First-principles data

formula & system & method & remark & thermochemical reaction threshold ΔE(0 K) [eV] \\
\hline
gas-phase EI fragmentation pathway C$_{5}$F$_{10}$O + e⁻ → CF$_{3}$C(O)C(CF$_{3}$)$_{2}$ + F⁺ + 2e⁻ & parent molecule: perfluoro(3-methyl-2-butanone) & B2GP-PLYP-D3(BJ)//ωB97X-D3(BJ) & this method's mean absolute error is over its lab check's limit & 21.76 \\
dissociation of an isolated MoOBr$_{4}$ molecule into MoOBr$_{3}$ and Br⁻ upon capture of a free electron & - & r2SCAN-D4//ωB97X-D3(BJ) & not checked against measurements & -1.68 \\
the gas-phase dissociative ionization e⁻ + W(NtBu)2(NMe2) → W(NtBu)2⁺ + NMe2 + 2 e⁻ & - & ωB97M-V//ωB97X-D3(BJ) & not checked against measurements & 10.63 \\
gas-phase dissociative electron attachment e⁻ + Sb(vinyl) → Sb + C2H3⁻ & - & r2SCAN-D4//ωB97X-D3(BJ) & not checked against measurements & 1.95 \\